DFT results

Q: What does RPBE-D3//r²SCAN+rVV10 give for SiH2(NEt2)2 adsorbed on β-Si3N4(0001) with 6.0 OH and 6.0 NH per nm² (coverage 0.67 per nm², intact) (remark: not checked against measurements; the surface is metastable, as it has a lower form)?
A: The binding energy to the surface (negative if bound) is -0.82 eV.